Simulation summary

We ran r²SCAN+D3(BJ) on SnTiS4 (P3m1) (at the lattice parameters of SnGeS4) and found that its mean NN distance is 2.492 Å and its average nearest-neighbor distance at the 6-coordinate Ti site is 2.449 Å.
We ran r²SCAN on In3Ga2AlP6 (Cm) (uniaxial [100] strain of +2%, laterally clamped) and found that its mean NN distance is 2.428 Å, its d_min(Ga–first shell) is 2.380 Å and its distance from gallium to the furthest atom in its first coordination sphere is 2.447 Å.